First-principles data

TiMoSi4 (space group P2/c), neutral Mo vacancy, 24-atom cell | r²SCAN | maximum host-atom displacement Δr_max 0.169 Å
orthorhombic CoNiSi4 (space group Pmmn) | LDA (remark: doubtful: it includes the strain energy of another functional's geometry) | formation energy per atom -0.6 eV per atom